First-principles data

Task: estimate the GGA-PBEsol result for hexagonal NbMnSi (No. 189).
Answer: formation energy from the elements -0.61 eV atom⁻¹

Task: estimate the GW (G0W0 from r2SCAN) result for monoclinic AlTaO$_{4}$ (No. 12).
Answer: calculated bandgap energy 6.71 eV

Q: What does r2SCAN+rVV10 give for trigonal Pt$_{2}$CrO$_{7}$ (No. 147)?
A: The formation energy from the elements is -1.01 eV atom⁻¹.

Q: What does r²SCAN give for rhombohedral Cs$_{2}$Au$_{3}$SnBi (No. 160)?
A: The atomic volume is 38.5 Å3/atom.

Q: What does r²SCAN give for orthorhombic MgBeH$_{4}$ (No. 62)?
A: The atomic volume is 9.0 Å3/atom.

Task: estimate the HSE06 result for hexagonal MgBe$_{3}$TiB$_{3}$P$_{3}$O$_{18}$ (No. 188).
Answer: elastic modulus E at the HSE06 level 255 GPa, elastic shear modulus μ at the HSE06 level 100 GPa, bulk modulus K at the HSE06 level 192 GPa and specific Young's modulus 90.5 GPa cm³/g

Task: estimate the r2SCAN+DMFT at 600 K with a fixed double counting, paramagnetic result for rhombohedral Hg$_{6}$Ti$_{2}$VS$_{6}$ (No. 148) (double counting: fixed, bands: r2scan, kelvin: 600).
Answer: band gap of the paramagnetic state from DMFT 0.0 eV

Task: estimate the the RPA on the bulk modulus (on r2SCAN's orbitals) result for hexagonal Sr$_{2}$HfS$_{3}$ (No. 194).
Answer: bulk modulus in the random-phase approximation 81 GPa